orthorhombic ordered Sn0.25Si0.75O2 [No. 44] was studied in mBJ, where its calculated energy gap equals 4.85 eV.
tetragonal NiNd2O4 [No. 139] was studied in PBE, where its calculated energy gap equals 0.00 eV.
Within PBEsol, tetragonal AlZnCuMn [No. 99] (+1.12% shear strain between [100] and [001]) is found to have a calculated energy gap of 0.00 eV.
rhombohedral BaB2ZrO6 [No. 148] (-2% biaxial strain in the (0001) plane) was studied in HSEsol, where its calculated energy gap equals 6.47 eV.